Within r2SCAN, with a whole hole, NO2F in C2/c (element: F, hole: whole) is found to have a first inflection of the F K edge with a whole hole of 684.4 eV, a first peak of the F K edge with a whole hole of 684.8 eV, a cross-section at the first peak of the F K edge with a whole hole of 1.681 Mb and a tallest peak of the F K edge with a whole hole of 684.8 eV.
Within r2SCAN, with a whole hole, alpha-krypton difluoride in I4/mmm (element: F, hole: whole) is found to have a first inflection of the F K edge with a whole hole of 682.0 eV, a first peak of the F K edge with a whole hole of 682.4 eV, a cross-section at the first peak of the F K edge with a whole hole of 0.844 Mb and a tallest peak of the F K edge with a whole hole of 682.4 eV.
NF3 in P213 (element: F, hole: whole) was studied in r2SCAN, with a whole hole, where its first inflection of the F K edge with a whole hole equals 686.7 eV, its first peak of the F K edge with a whole hole equals 687.0 eV, its cross-section at the first peak of the F K edge with a whole hole equals 2.516 Mb and its tallest peak of the F K edge with a whole hole equals 687.0 eV.